DFT results

a ZnV₃O₈(11̄0) slab (space group P1, No. 1) (O-terminated, with O and V beneath, from the bulk band edges) was studied in hybrid DFT (HSE06), where its valence band maximum below the vacuum level equals 8.04 eV.